Calculated properties

gaseous Si(iBu)Cl3, name: trichloro(isobutyl)silane by B2GP-PLYP-D3(BJ)//ωB97X-D3(BJ) => adiabatic electron affinity (AEA) 0.27 eV
gaseous ZrF4(PMe3), name: tetrafluoro(trimethylphosphine)zirconium by r2SCAN-D4//ωB97X-D3(BJ) (remark: not checked against measurements; the ion is at best metastable; a dipole-bound anion wouldn't show in this basis) => adiabatic electron affinity (AEA) 0.04 eV
gaseous AlHCl2, name: dichlorohydridoaluminium by r2SCAN-D4//ωB97X-D3(BJ) (remark: not checked against measurements) => adiabatic electron affinity (AEA) 1.08 eV, negative-ion vertical detachment energy 2.13 eV
gaseous Mo(EtCp)H2, name: (ethylcyclopentadienyl)dihydridomolybdenum by B2GP-PLYP-D3(BJ)//ωB97X-D3(BJ) (remark: not checked against measurements; a ground state's spin is unsure) => adiabatic electron affinity (AEA) 0.99 eV, negative-ion vertical detachment energy 1.16 eV
gaseous MoF2(NH2), name: amidodifluoromolybdenum by ωB97M-V//ωB97X-D3(BJ) (remark: not checked against measurements; a ground state's spin is unsure) => adiabatic electron affinity (AEA) 0.76 eV, negative-ion vertical detachment energy 0.78 eV
gaseous HfCpMe3, name: (cyclopentadienyl)trimethylhafnium by r2SCAN-D4//ωB97X-D3(BJ) (remark: not checked against measurements; the ion is at best metastable) => adiabatic electron affinity (AEA) -0.20 eV, negative-ion vertical detachment energy 0.43 eV
gaseous RuClBr3, name: tribromochlororuthenium by CCSD(T)//ωB97X-D3(BJ) (remark: not checked against measurements; a ground state's spin is unsure) => adiabatic electron affinity (AEA) 4.02 eV, negative-ion vertical detachment energy 4.51 eV
gaseous SiMe3Br, name: bromotrimethylsilane by CCSD(T)//ωB97X-D3(BJ) (remark: not checked against measurements; the ion is at best metastable) => adiabatic EA (anion relaxes to weakly associated fragments) -0.59 eV, VDE (anion optimizes to a loose complex of fragments) 3.49 eV
gaseous Hf(OMe)3(PH3), name: trimethoxo(phosphine)hafnium by ωB97M-V//ωB97X-D3(BJ) (remark: not checked against measurements) => adiabatic EA (anion relaxes to weakly associated fragments) 0.36 eV
gaseous RhCp(cod), name: (1,5-cyclooctadiene)(cyclopentadienyl)rhodium by B2GP-PLYP-D3(BJ)//ωB97X-D3(BJ) (remark: not checked against measurements; the ion is at best metastable) => adiabatic electron affinity (AEA) -0.37 eV, negative-ion vertical detachment energy 0.22 eV
gaseous Al(C5Me5)Me2, name: dimethyl(pentamethylcyclopentadienyl)aluminium by PBE0-D3(BJ)//ωB97X-D3(BJ) (remark: not checked against measurements; the ion is at best metastable) => adiabatic EA with rearrangement of the anion -0.13 eV, vertical detachment energy of the rearranged anion 1.00 eV
gaseous Si(SiH3)Cl3, name: trichloro(silyl)silane by CCSD(T)//ωB97X-D3(BJ) (remark: not checked against measurements) => adiabatic electron affinity (AEA) 0.52 eV, negative-ion vertical detachment energy 2.73 eV
gaseous SiMe3(O2CH), name: (formato)trimethylsilane by PBE0-D3(BJ)//ωB97X-D3(BJ) (remark: not checked against measurements; the ion is at best metastable) => adiabatic electron affinity (AEA) -0.85 eV, negative-ion vertical detachment energy 1.40 eV
gaseous TiBr2, name: titanium dibromide by PBE0-D3(BJ)//ωB97X-D3(BJ) (remark: not checked against measurements; a ground state's spin is unsure) => adiabatic electron affinity (AEA) 1.49 eV, negative-ion vertical detachment energy 1.71 eV
gaseous Ir(OMe), name: methoxoiridium by r2SCAN-D4//ωB97X-D3(BJ) (remark: not checked against measurements; a ground state's spin is unsure) => adiabatic electron affinity (AEA) 1.27 eV
gaseous InH(NMe3), name: hydrido(trimethylamine)indium by CCSD(T)//ωB97X-D3(BJ) (remark: not checked against measurements; the ion is at best metastable; a dipole-bound anion wouldn't show in this basis) => adiabatic EA (anion relaxes to weakly associated fragments) -0.13 eV
gaseous AlMe2(OAc), name: (acetato)dimethylaluminium by ωB97M-V//ωB97X-D3(BJ) (remark: not checked against measurements; the ion is at best metastable) => adiabatic electron affinity (AEA) -0.32 eV, negative-ion vertical detachment energy 1.20 eV
gaseous Ni(CO)2(NMe3), name: dicarbonyl(trimethylamine)nickel by ωB97M-V//ωB97X-D3(BJ) (remark: not checked against measurements; the double hybrid and the other functionals disagree; more diffuse functions might bind the anion more; the ion is at best metastable; a dipole-bound anion wouldn't show in this basis) => adiabatic electron affinity (AEA) -0.17 eV
gaseous MgCpH, name: (cyclopentadienyl)hydridomagnesium by CCSD(T)//ωB97X-D3(BJ) (remark: not checked against measurements; more diffuse functions might bind the anion more; the ion is at best metastable) => adiabatic electron affinity (AEA) -0.19 eV, negative-ion vertical detachment energy 0.24 eV
gaseous NiH, name: nickel monohydride by PBE0-D3(BJ)//ωB97X-D3(BJ) (remark: not checked against measurements; a ground state's spin is unsure) => adiabatic electron affinity (AEA) 0.47 eV, negative-ion vertical detachment energy 0.53 eV
gaseous TeH, name: tellurium monohydride by r2SCAN-D4//ωB97X-D3(BJ) (remark: this method's mean absolute error is over its lab check's limit) => adiabatic electron affinity (AEA) 1.99 eV
gaseous Ta(NMe2)2, name: bis(dimethylamido)tantalum by B2GP-PLYP-D3(BJ)//ωB97X-D3(BJ) (remark: not checked against measurements; spin-contaminated) => adiabatic electron affinity (AEA) -0.05 eV, negative-ion vertical detachment energy 0.27 eV
gaseous HfF(NH3), name: amminefluorohafnium by r2SCAN-D4//ωB97X-D3(BJ) (remark: not checked against measurements; a ground state's spin is unsure; more diffuse functions might bind the anion more) => adiabatic electron affinity (AEA) 0.23 eV, negative-ion vertical detachment energy 0.23 eV
gaseous Ru(OMe)3, name: trimethoxoruthenium by r2SCAN-D4//ωB97X-D3(BJ) (remark: not checked against measurements; a ground state's spin is unsure) => adiabatic electron affinity (AEA) 1.11 eV, negative-ion vertical detachment energy 1.56 eV